Computed values

| formula | symmetry | system | method | computed band gap [eV] |
|---|---|---|---|---|
| Cu2CdCl4 | P-42m | on the lattice of Cu2ZnCl4 | HSE06 | 2.61 |
| ordered AlP0.6Sb0.4 | R3m | (10-10) biaxial strain, ε_∥ = -4.5%, ε_⊥ = 0 | HISS+SOC | 0.23 |
| CaZnPb2As4 | I-4 | - | HISS | 0.38 |
| intermetallic ScAu2AgGa2 | P-3m1 | using the YAu2AgGa2 cell parameters | HSE06 | 0.00 |
| beryllium cadmium telluride BeCd3Te4 | Cm | - | AM05 | 1.06 |
| calcium iridium arsenide CaIrAs | P-6m2 | - | LDA (VWN) | 0.00 |
| rubidium hexafluorotantalate(V) | Fm-3m | -1% uniaxial deformation along [001] | HISS | 9.89 |
| BaCaBiTaO6 | Cm | - | GW (G₀W₀@HSE06) | 3.99 |